Calculated properties

compound, symmetry, system, method, result
ZrNiAl, P-62m, partner: Al(111), PBEsol, PBEsol work of adhesion Wad of the interface with Al(111) 2.94 J m⁻²; ratio of work of adhesion to work of cohesion for the interface with Al(111) (DFT-PBEsol) 1.50
CaZn₂, Imma, "partner: Al(111), face: (0 1 1)", PBEsol, PBEsol work of adhesion Wad of the interface with Al(111) 1.31 J m⁻²; ratio of work of adhesion to work of cohesion for the interface with Al(111) (DFT-PBEsol) 0.67; interface energy with Al(111) (PBEsol) 0.38 J m⁻²